Simulation summary

r²SCAN predicts that Ta<sub>3</sub>Co<sub>3</sub>Cu<sub>4</sub> (P3m1) has a calculated band gap of 0.0 eV.